formula  system  theory  remark  ¹⁷O C_Q [MHz]  EFG tensor asymmetry
melt-quenched amorphous InGaZnO4 (quench rate 270 K/ps)  O atom (bonded to 1 In, 1 Ga and 1 Zn; to 2 In, 1 Ga and 1 Zn without the defect; 3.06 Å from the defect) at an O vacancy holding two H (charge 0; as two H on metals; the missing O was bonded to 2 In and 1 Ga; nearest metals Ga at 1.8 Å, In at 2.3 Å, Zn at 2.8 Å, In at 2.9 Å and Zn at 3.5 Å)  r²SCAN  such values missed their lab check; a learned potential made the glass; includes a lasting rearrangement of the glass  3.12  0.78